Compound & Symmetry & System & Theory & Result \\
\hline
tetragonal Cu$_{2}$ZnO$_{4}$ & I4$_{1}$/a & biaxial ε$_{∥}$ = -2.4%, (001) plane & r2SCAN & unit cell dimension a 5.220 angstrom; cell length c 9.660 angstrom; D$_{calc}$ 6.472 g/cm3; mean distance to the closest neighbouring atom 1.855 angstrom; shortest Cu–neighbor distance in the first coordination shell 1.818 angstrom; distance from copper to the furthest atom in its first coordination sphere 1.841 angstrom \\
monoclinic Lu$_{2}$Br$_{5}$ & P2$_{1}$/m & - & r2SCAN+D3(BJ) & unit cell dimension a 7.944 angstrom; unit cell dimension b 3.806 angstrom; cell length c 13.03 angstrom; D$_{calc}$ 6.321 g/cm3; mean distance to the closest neighbouring atom 2.803 angstrom; cell angle beta (conventional cell) 91.46 deg \\
tetragonal CdPb$_{4}$S$_{3}$Se$_{2}$ & I4/mmm & - & HSE06 & unit cell dimension a 4.267 angstrom; cell length c 29.67 angstrom; D$_{calc}$ 7.351 g/cm3; mean distance to the closest neighbouring atom 2.765 angstrom \\
monoclinic PtPd$_{2}$NiGe$_{4}$ & Pm & - & r2SCAN & unit cell dimension a 5.657 angstrom; unit cell dimension b 3.593 angstrom; cell length c 6.122 angstrom; D$_{calc}$ 10.11 g/cm3; mean distance to the closest neighbouring atom 2.445 angstrom; cell angle beta (conventional cell) 90.16 deg \\